Calculated properties

At the r2SCAN meta-GGA level, substitution of Si by As at the coincidence interface formed by the Si-terminated (111) surface of CoSi2 and the N-terminated (0001) surface of WC-type TaN (optimal segregation site, A = 0.86 nm² per solute, coincidence lattice of 7:12 surface meshes, azimuthal rotation 10.9°, TaN strained by -2.2% and -2.2%) (remark: an idealized interface, with no sites tried inside the TaN; a lower structure may exist; the clean interface may be only metastable) shows a distance from the As solute to the nearest Co atom of 2.24 Å, a distance from the As solute to the nearest Si atom of 2.59 Å, a distance from the As solute to the nearest N atom of 3.01 Å, a Bader charge of the As solute of -0.25 e and a Voronoi volume of the As solute of 13.9 Å^3.